Calculated properties

Q: What does DFT (r2SCAN) give for tetragonal BeHgS2 (P-4m2, tetragonal)?
A: The n-type DOS effective mass is 0.20 m_e, the effective density of states in the conduction band at 300 K is 2.2e+18 cm^-3, the energy difference between the first and second conduction bands is 2.35 eV, the mh* is 0.75 m_e, the hole density-of-states effective mass is 1.4 m_e and the NV (300 K) is 4.1e+19 cm^-3.

Q: What does DFT (r2SCAN) give for hexagonal CNb2P (P63/mmc, hexagonal)?
A: The Nb 4d projected DOS at the Fermi level (states/eV per Nb atom) is 0.52, the C 2p projected DOS at the Fermi level (states/eV per C atom) is 0.089 and the P 3p projected DOS at the Fermi level (states/eV per P atom) is 0.12.

Task: estimate the DFT (r2SCAN) result for orthorhombic Mg3Pd2Sn3 (Cmcm, orthorhombic).
Answer: L* 81, a* value 2, CIE 1976 b* coordinate 0.00 and chroma C* 2

Task: estimate the hybrid DFT (HSE06) result for monoclinic C16H17NO2S (P21, monoclinic).
Answer: computed minimum direct band gap 4.86 eV and computed E_gap with SO coupling 4.81 eV

Q: What does DFT (r2SCAN) give for monoclinic Ba6NZn2 (P21/c, monoclinic)?
A: The magnetic moment on the nitrogen atom is 0.03 Bohr magnetons.

Task: estimate the r2SCAN+rVV10 shifted to the HSE06 gap result for KErSnBr6 (P312).
Answer: refractive index at 589 nm (E ⊥ c) 2.03 and c-axis refractive index at 589 nm 1.95

Task: estimate the DFT (r2SCAN) result for CaNi2Al2 (P4/nmm).
Answer: λ_dip (reflectance) 670 nm and dip reflectance 63 %

Task: estimate the GW (G0W0 from r2SCAN) result for tetragonal ordered Mg0.2Cd0.8O (I-4, tetragonal).
Answer: quasiparticle renormalization factor Z at the VBM 0.70, CBM quasiparticle weight Z 0.78, computed E_gap with SO coupling 1.65 eV and computed lowest direct energy gap with spin–orbit effects 1.65 eV